First-principles data

CaIr2H4 (I41/a) by r²SCAN → D_calc 10.56 g/cm^3, cohesive energy E_c 3.97 eV atom⁻¹, DOS at E_F 0.148 per eV per atom
Sr2Cr2N5 (C2/c) by r²SCAN → maximum local moment m_max 0.16 Bohr magnetons, magnetisation μ_0M 0.03 T, absolute value of the spin polarization at E_F 51 %, FM stabilisation energy against the most favourable competing order 4 meV per magnetic atom